Computed values

Compound, Space group, System, Method, Result, measured
YLiPo2 (11-20) surface, "R-3m, #166", t_film = 13.1 Å, HSE06, calculated smallest valence-to-conduction band gap at the same k-point 1.642 eV, -
BiBaS2F (101) surface, "P4/nmm, #129", t_film = 11.8 Å, r²SCAN, calculated smallest valence-to-conduction band gap at the same k-point 0.380 eV, -
RaI4 (100) surface, "P-1, #2", t_film = 11.6 Å, HSE06, calculated smallest valence-to-conduction band gap at the same k-point 2.615 eV, -
Pd2La2O5, "P4_2/m, #84", -, WC, calculated smallest valence-to-conduction band gap at the same k-point 1.321 eV, -
Gd2S3-type yttrium oxide (001) surface, -, t_film = 19.2 Å, HSE06, calculated smallest valence-to-conduction band gap at the same k-point 3.694 eV, bulk Y2O3 (Ia-3): band gap = 5.6 eV (approximate)
CuCsSe (100) surface, "Cmcm, #63", t_film = 5.4 Å, HISS+SOC, calculated smallest valence-to-conduction band gap at the same k-point 2.556 eV, -
Ga2PSb (010) surface, "Cm, #8", t_film = 10.2 Å, PBEsol, calculated smallest valence-to-conduction band gap at the same k-point 0.844 eV, -
AgBaF5, "P-1, #2", -, HISS, calculated smallest valence-to-conduction band gap at the same k-point 4.044 eV, -
Pb2Bi2S5, P-3m1, "sheet, 2 layers", LDA, calculated smallest valence-to-conduction band gap at the same k-point 0.723 eV, -
PbAt2, P63mc, "sheet, 4 layers", HSE06, calculated smallest valence-to-conduction band gap at the same k-point 2.245 eV; directionally averaged hole effective mass (harmonic mean) 3.143 mₑ, -
TiRhAs, F-43m, -, LDA, calculated smallest valence-to-conduction band gap at the same k-point 1.564 eV, -
InCsBr2 (001) surface, "C2/c, #15", t_film = 6.7 Å, HSE06, calculated smallest valence-to-conduction band gap at the same k-point 3.100 eV, -